First-principles data

We ran r²SCAN+rVV10 on the ligand transfer O* + CF4 → O-CF3* + F*, which hands F to a top Mg atom (originally bonded to 5 O) on clean MgO(100) (periodic surface cell, 1.41 nm² in area) and found that its transition-state Bader charge of the reacting Mg atom is 1.75 e, its transition-state Bader charge of the reacting O atom is -1.41 e, its transition-state Bader charge of the reacting C atom is 2.11 e and its transition-state Bader charge of the reacting F atom is -0.61 e.